Computed values

formula; space group; method; remark; mixing enthalpy with respect to P-3m1 V2W and P-3m1 Nb2W [meV atom⁻¹]
Nb3VW2; P3m1, trigonal; AM05; doubtful: it includes the strain energy of another functional's geometry; 26.68